formula	space group	system	theory	remark	result
gas-phase reaction SiCl(CH3)3 + Si(CH3)(OSiH3)3 → Si(CH3)4 + SiCl(OSiH3)3	-	second reactant: a molecular model of a methyl; surface modeled: a low-k organosilicate	transition-state theory with Eckart tunneling on ωB97M-V//ωB97X-D3(BJ)	not checked against measurements; another of the model's groups binds in the highest saddle, which may lie too low	log10 of the per-collision reaction probability at 100 °C in the high-pressure limit -37.9; log10 of the per-collision reaction probability at 200 °C in the high-pressure limit -31.3; log10 of the per-collision reaction probability at 300 °C in the high-pressure limit -27.0; log10 of the per-collision reaction probability at 400 °C in the high-pressure limit -23.9
anatase TiO2 with 1 Ca for Ti and 2 interstitial H in 16 formula units	-	lowest arrangement found, stress-free, space group C2, the ideal anatase cell's axes a ≤ b, single domain at 0 K and fixed strain	PBEsol	the same calculation in r2SCAN+rVV10 missed its lab check	avg. static dielectric constant κ 45.5; static relative permittivity along the a axis 53.9; static relative permittivity along the b axis 53.9; static dielectric constant along c 28.7
aqueous oxidation of the Ge-Ge bond of Ge(SiH3)2(OH)-GeH3 (a cluster model of SiGe) by HO2⁻	-	one-step oxidation pathway at c_etchant = 1 M, model with 3 additional explicit H₂O	LC-ωPBE-D3(BJ)/SMD//B3LYP-D4	this method missed its lab check	ΔG of the reactant complex vs. separated reactants (25 °C) 9.6 kJ mol⁻¹; Gibbs energy of the transition state relative to the separated reactants (2 Ge-O bonds form, Ge-Ge breaks, O-O breaks and H transfer, 25 °C) 105.7 kJ/mol; relative free energy of the product complex (PC) at 25 °C, with the sum of the isolated reactants set to zero -343.5 kJ mol⁻¹
cubic Ti₂C	-	-	rev-vdW-DF2	not checked against measurements	free energy of formation at 200 °C from harmonic phonons -0.692 eV atom⁻¹; free energy of formation at 300 °C from harmonic phonons -0.687 eV atom⁻¹; free energy of formation at 400 °C from harmonic phonons -0.683 eV atom⁻¹
polar orthorhombic (Pca21) ZrO2 with La on 12.5% of the cation sites and F on 6.25% of the anion sites	-	stress-free, one quasi-random Zr28La4O60F4 cell, uniform polarization reversal through the tetragonal structure	r2SCAN+rVV10	not checked against measurements	polarisation switching barrier 46.0 meV per formula unit; ΔE(reversed − initial), same dopant site occupancy 35.6 meV per formula unit; ½ΔP on switching, c-axis component 42.2 μC/cm2
the gas-phase reaction AlH2(N(CH3)2) → AlH3 + CH3NCH2	-	-	ωB97M(2)//PBE0-D3(BJ)	the same calculation in ωB97M-V missed its lab check on main-group barriers; the saddle lies below the separated products	activation enthalpy ΔH‡ at 298 K, one step 165.0 kJ mol⁻¹
an isolated pair of neutral Be and W atoms	-	lowest electronic state found, head-on collision, by centre-of-mass energy	scalar-relativistic r2SCAN	not checked against measurements	minimum approach distance at an energy of 300 eV 0.579 angstrom; minimum approach distance at an energy of 1000 eV 0.3863 angstrom; minimum approach distance at an energy of 3000 eV 0.2472 angstrom
BiCl3 adsorbed on α-cristobalite SiO2(101) with 4.9 single silanols per nm²	-	coverage 0.61 per nm², intact	r2SCAN+rVV10	-	shortest interfacial Bi-O bond, adsorbate Bi to substrate O 2.68 angstrom; shortest donor-H-to-acceptor distance in O-H···Cl hydrogen bonds from the surface 2.18 angstrom; largest adsorption-induced change in Bi-Cl bond length 0.101 angstrom
α-AlF₃(112̄0)	-	reaction Al* + 3 F* + SiCl4(g) → Al vacancy + AlF2Cl(g) + SiFCl3(g) at a top Al atom (originally bonded to 5 F), in-plane supercell area: 1.39 nm2	HSE06-D3(BJ)//r2SCAN+rVV10	r2SCAN+rVV10 missed its lab check on which materials etch	total reaction energy per atom removed 3.63 eV
the gas-phase dissociative electron attachment e⁻ + AlMeF2 → AlF2⁻ + CH3	-	-	r2SCAN-D4//ωB97X-D3(BJ)	not checked against measurements	thermodynamic threshold energy at 0 K 1.57 eV
amorphous In-Ga-Zn-O (In:Ga:Zn = 5:1:6)	-	In atom (with a share of the trapped electrons; neighbours O at 2.07, 2.13, 2.18 and 2.28 Å; nearest metal Ga at 2.70 Å; 1.83 Å from the defect) at an O vacancy (charge 0; the missing O was bonded to 2 In, 1 Ga and 1 Zn; nearest metals Ga at 1.6 Å, In at 1.8 Å, Zn at 2.3 Å, In at 2.7 Å and In at 3.5 Å)	r²SCAN	such values missed their lab check, which had only other elements; a learned potential made the glass	¹¹⁵In quadrupole coupling C_Q (eQV_zz/h) 351 MHz; EFG tensor asymmetry 0.24
cubic ScAl₃	Pm3̄m	-	r2SCAN + defect scattering theory	not checked against measurements; this defect holds the excess only above a site fraction of about 1e-08 at 400 °C	Δρ_0 per at.% excess Sc, Sc_Al antisite-compensated, dilute limit 14.7 uOhm cm